DFT results

low-density amorphous InGaZnO4 (5.24 g/cm³), O atom (bonded to 2 In, 1 Ga and 1 Zn; 3.35 Å from the defect) at an O vacancy holding two H (charge +2; as one H on metal and a hydroxyl; the missing O was bonded to 2 Ga and 2 Zn; nearest metals Ga at 1.8 Å, Ga at 1.9 Å, Zn at 2.6 Å, Zn at 3.4 Å and Zn at 3.6 Å)
functional: DFT (r2SCAN)
remark: such values missed their lab check; a learned potential made the glass; includes a lasting rearrangement of the glass
¹⁷O C_Q: 4.44 MHz
quadrupole asymmetry parameter η: 0.29

amorphous In-Ga-Zn oxide (In:Ga:Zn = 1:1:2), O atom (bonded to 1 In, 1 Ga and 1 Zn; 3.76 Å from the defect) at interstitial H (charge -1; as a hydroxyl; nearest metals In at 2.5 Å, In at 2.6 Å, In at 2.8 Å, Zn at 2.8 Å and Ga at 3.0 Å)
functional: DFT (r2SCAN)
remark: such values missed their lab check; a learned potential made the glass; metals trap two of the electrons, and in HSE06 such forms are almost never as stable as charge +1; includes a lasting rearrangement of the glass
¹⁷O C_Q: 4.33 MHz
quadrupole asymmetry parameter η: 0.63

In-Ga-Zn oxide (amorphous, 1:3:2 metal atomic ratio), O atom (bonded to 2 Ga and 1 Zn; 2.70 Å from the defect) at an O vacancy holding two H (charge +2; as one H on metal and a hydroxyl; the missing O was bonded to 1 In, 1 Ga and 2 Zn; nearest metals Ga at 1.7 Å, Zn at 2.1 Å, Zn at 2.3 Å, In at 2.8 Å and Ga at 3.5 Å)
functional: HSE06 on r2SCAN geometries
remark: such values missed their lab check; a learned potential made the glass
¹⁷O C_Q: 5.16 MHz

amorphous In2O3, O atom (bonded to 4 In; to 3 In without the defect; 3.02 Å from the defect) at interstitial H (charge -1; as H on metal; nearest metals In at 1.9 Å, In at 2.0 Å, In at 2.9 Å, In at 3.1 Å and In at 3.1 Å)
functional: DFT (r2SCAN)
remark: such values missed their lab check; a learned potential made the glass; usually not the lowest form at this charge
¹⁷O C_Q: -2.68 MHz
quadrupole asymmetry parameter η: 0.31

In-Ga-Zn oxide (amorphous, 2:3:1 metal atomic ratio), O atom (bonded to 2 In and 2 Ga; 3.67 Å from the defect) at interstitial H (charge -1; as a hydroxyl; nearest metals Ga at 2.5 Å, In at 2.5 Å, Ga at 2.6 Å, Ga at 3.0 Å and Ga at 3.0 Å)
functional: HSE06 on r2SCAN geometries
remark: such values missed their lab check; a learned potential made the glass; it may ionize in a larger cell; metals trap two of the electrons, and in HSE06 such forms are almost never as stable as charge +1
¹⁷O C_Q: -2.60 MHz

amorphous In-Zn oxide (In:Zn = 1:2), O atom (bonded to 1 In and 3 Zn; 3.14 Å from the defect) at an O vacancy (charge 0; the missing O was bonded to 2 In and 2 Zn; nearest metals In at 1.5 Å, Zn at 1.9 Å, In at 2.6 Å, Zn at 3.0 Å and Zn at 3.0 Å)
functional: DFT (r2SCAN)
remark: such values missed their lab check; a learned potential made the glass
¹⁷O C_Q: -2.03 MHz
quadrupole asymmetry parameter η: 0.16

amorphous In-Zn mixed oxide with a molar In-to-Zn ratio of 1:3, O atom (bonded to 2 In and 2 Zn at 1.95 to 2.27 Å), defect-free, melt-quenched sample 1
functional: DFT (r2SCAN)
remark: such values missed their lab check; a learned potential made the glass
¹⁷O C_Q: -2.53 MHz
quadrupole asymmetry parameter η: 0.70

amorphous Ga-Zn mixed oxide with a molar Ga-to-Zn ratio of 2:1, O atom (bonded to 2 Ga and 1 Zn at 1.81 to 2.03 Å), defect-free, melt-quenched sample 1
functional: DFT (r2SCAN)
remark: such values missed their lab check; a learned potential made the glass
¹⁷O C_Q: 4.16 MHz
quadrupole asymmetry parameter η: 0.71

In-Ga-Zn oxide (amorphous, 10:1:1 metal atomic ratio), O atom (bonded to 3 In and 1 Zn; 2.78 Å from the defect) at an O vacancy (charge +2; the missing O was bonded to 3 In and 1 Zn; nearest metals Zn at 2.1 Å, In at 2.2 Å, In at 2.3 Å, In at 2.3 Å and Ga at 3.4 Å)
functional: DFT (r2SCAN)
remark: such values missed their lab check; a learned potential made the glass
¹⁷O C_Q: 3.36 MHz
quadrupole asymmetry parameter η: 0.38

amorphous In-Ga mixed oxide with a molar In-to-Ga ratio of 1:1, O atom (bonded to 3 Ga at 1.87 to 1.94 Å), defect-free, melt-quenched sample 4
functional: HSE06 on r2SCAN geometries
remark: such values missed their lab check; a learned potential made the glass
¹⁷O C_Q: 6.02 MHz

In-Ga-Zn oxide (amorphous, 5:1:3 metal atomic ratio), O atom (bonded to 3 In and 1 Zn at 2.10 to 2.14 Å), defect-free, melt-quenched sample 4
functional: r2SCAN with semicore states
remark: such values missed their lab check; a learned potential made the glass
¹⁷O C_Q: -2.92 MHz

amorphous In-Ga oxide (In:Ga = 1:5), O atom (bonded to 3 Ga; 2.59 Å from the defect) at an O vacancy holding one H (charge +1; as H on metal; the missing O was bonded to 3 Ga; nearest metals Ga at 1.9 Å, Ga at 2.1 Å, Ga at 2.3 Å, In at 3.0 Å and Ga at 3.4 Å)
functional: LAK on r2SCAN geometries
remark: such values missed their lab check; a learned potential made the glass
¹⁷O C_Q: 5.93 MHz

amorphous Ga-Zn mixed oxide with a molar Ga-to-Zn ratio of 1:1, O atom (bonded to 2 Ga and 1 Zn; 3.11 Å from the defect) at interstitial H (charge -1; as H on metal; nearest metals Ga at 1.6 Å, Zn at 2.4 Å, Ga at 3.0 Å, Ga at 3.2 Å and Zn at 3.3 Å)
functional: LAK on r2SCAN geometries
remark: such values missed their lab check; a learned potential made the glass; usually not the lowest form at this charge
¹⁷O C_Q: 5.36 MHz

amorphous In-Ga-Zn oxide (In:Ga:Zn = 2:1:3), O atom (bonded to 2 In and 1 Zn; to 2 In and 2 Zn without the defect; 3.67 Å from the defect) at interstitial H (charge -1; as H on metal; nearest metals Zn at 1.6 Å, Zn at 1.7 Å, In at 2.9 Å, In at 3.1 Å and Zn at 3.3 Å)
functional: DFT (r2SCAN)
remark: such values missed their lab check; a learned potential made the glass; usually not the lowest form at this charge
¹⁷O C_Q: -3.27 MHz
quadrupole asymmetry parameter η: 0.76

amorphous In-Ga-Zn oxide (In:Ga:Zn = 2:1:2), O atom (bonded to 3 In and 1 Zn; 3.01 Å from the defect) at interstitial H (charge +1; as a hydroxyl; nearest metals In at 2.6 Å, Zn at 2.7 Å, In at 2.7 Å, In at 2.7 Å and In at 2.8 Å)
functional: HSE06 on r2SCAN geometries
remark: such values missed their lab check; a learned potential made the glass
¹⁷O C_Q: -2.41 MHz

In-Ga-Zn oxide (amorphous, 3:1:1 metal atomic ratio), O atom (bonded to 1 In, 1 Ga and 1 Zn; to 2 In and 1 Zn without the defect; 3.74 Å from the defect) at an O vacancy holding two H (charge +2; as one H on metal and a hydroxyl; the missing O was bonded to 1 In and 3 Zn; nearest metals In at 2.0 Å, Zn at 2.1 Å, Zn at 2.3 Å, Zn at 2.8 Å and Zn at 3.1 Å)
functional: LAK on r2SCAN geometries
remark: such values missed their lab check; a learned potential made the glass
¹⁷O C_Q: -3.98 MHz

amorphous In-Zn oxide (In:Zn = 1:1), O atom (bonded to 2 In and 1 Zn at 2.05 to 2.14 Å), defect-free, quenched sample 1
functional: LAK on r2SCAN geometries
remark: such values missed their lab check; a learned potential made the glass
¹⁷O C_Q: 4.85 MHz

amorphous In-Ga-Zn oxide (In:Ga:Zn = 3:1:2), O atom (bonded to 3 Ga and 1 Zn; to 1 In and 2 Ga without the defect; 2.58 Å from the defect) at an O vacancy holding two H (charge 0; as two H on metals; the missing O was bonded to 1 In, 1 Ga and 2 Zn; nearest metals Zn at 1.9 Å, Ga at 1.9 Å, Zn at 2.2 Å, In at 2.8 Å and Ga at 3.4 Å)
functional: HSE06 on r2SCAN geometries
remark: such values missed their lab check; a learned potential made the glass
¹⁷O C_Q: 3.77 MHz

amorphous In-Zn oxide (In:Zn = 2:1), O atom (bonded to 4 In; 3.18 Å from the defect) at an O vacancy (charge 0; the missing O was bonded to 3 In; nearest metals In at 1.4 Å, In at 2.1 Å, In at 2.4 Å, In at 3.3 Å and In at 3.3 Å)
functional: DFT (r2SCAN)
remark: such values missed their lab check; a learned potential made the glass
¹⁷O C_Q: -1.98 MHz
quadrupole asymmetry parameter η: 0.36

amorphous form of Ga2O3, O atom (bonded to 3 Ga; 2.86 Å from the defect) at interstitial H (charge -1; as H on metal; nearest metals Ga at 1.5 Å, Ga at 2.9 Å, Ga at 2.9 Å, Ga at 3.0 Å and Ga at 3.3 Å)
functional: LAK on r2SCAN geometries
remark: such values missed their lab check; a learned potential made the glass; usually not the lowest form at this charge
¹⁷O C_Q: 4.49 MHz

amorphous In-Zn mixed oxide with a molar In-to-Zn ratio of 1:5, O atom (bonded to 1 In and 3 Zn at 1.98 to 2.11 Å), defect-free, melt-quenched sample 2
functional: r2SCAN with semicore states
remark: such values missed their lab check; a learned potential made the glass
¹⁷O C_Q: -2.50 MHz

In-Ga-Zn oxide (amorphous, 4:1:1 metal atomic ratio), O atom (bonded to 2 In and 2 Zn; 2.65 Å from the defect) at an O vacancy holding two H (charge +2; as one H on metal and a hydroxyl; the missing O was bonded to 3 In and 1 Zn; nearest metals Zn at 1.9 Å, In at 2.1 Å, In at 2.2 Å, In at 2.4 Å and In at 3.6 Å)
functional: HSE06 on r2SCAN geometries
remark: such values missed their lab check; a learned potential made the glass
¹⁷O C_Q: 2.57 MHz

In-Ga-Zn oxide (amorphous, 4:2:3 metal atomic ratio), O atom (bonded to 1 Ga and 2 Zn; 2.71 Å from the defect) at an O vacancy holding one H (charge -1; as H on metal; the missing O was bonded to 2 In and 1 Zn; nearest metals In at 1.7 Å, In at 2.1 Å, Zn at 2.1 Å, In at 3.4 Å and In at 3.5 Å)
functional: LAK on r2SCAN geometries
remark: such values missed their lab check; a learned potential made the glass; metals trap two of the electrons, and in HSE06 such forms are almost never as stable as charge +1
¹⁷O C_Q: 4.12 MHz

In-Ga-Zn oxide (amorphous, 2:1:1 metal atomic ratio), O atom (bonded to 1 In, 1 Ga and 1 Zn; 3.88 Å from the defect) at interstitial H (charge -1; as a hydroxyl; nearest metals In at 2.5 Å, In at 2.7 Å, Zn at 2.7 Å, In at 2.8 Å and Ga at 3.0 Å)
functional: LAK on r2SCAN geometries
remark: such values missed their lab check; a learned potential made the glass; metals trap two of the electrons, and in HSE06 such forms are almost never as stable as charge +1; includes a lasting rearrangement of the glass
¹⁷O C_Q: 5.15 MHz